First-principles data

DFT (LDA) gives LaScBiAlO6 [R3, rhombohedral] (remark: doubtful: the cell and its end members may not have kept one structure) a formation energy referenced to the R3 phases of Sc2BiAlO6 and La2BiAlO6 of 48.20 meV/atom.